Computed values

(110)-oriented SrTiO3/CaTiO3 perovskite superlattice, 1 and 3 cation planes in turn, stress-free, space group Pcc2; r2SCAN+rVV10 (remark: not checked against measurements); effective coordination number (ECoN) of Ca 7.8; largest calcium shift from the ideal position 0.42 Å; average Ti bond length 1.941 Å; minimum bond length around Ti 1.829 Å; effective coordination number (ECoN) of Ti 5.7; largest titanium shift from the ideal position 0.16 Å